formula; symmetry; theory; remark; highest Γ-point phonon frequency [cm⁻¹]
ordered CdSe0.6Te0.4; Imm2; HSE06 hybrid DFT; without LO-TO splitting; 188
pyrite-type GeN2; -; PET-OMAD-S (machine-learned potential); without LO-TO splitting; 991